| Compound | System | Functional | Remark | TS energy (relative to the isolated molecule and bare glass) [eV] |
|---|---|---|---|---|
| Na₂Si₂O₅ (amorphous) | reaction Si-O + H2O → Si-OH + H-O of one molecule with one Si-O bond, for cleavage of one typical 1.58 Å bond between the Si under attack (bound to 4 O) and the departing O (bound to 1 Si and 3 Na, at 92°, 108° and 132° to that bond) | PBE0-D3(BJ) on r²SCAN+rVV10 geometries | barely checked against measurements; a learned potential made the glass; other bonds change too; probably about 0.2 eV too low, to judge by coupled cluster on molecules; the search is unsure in glasses with a metal; the attacked bond doesn't fully break | 1.07 |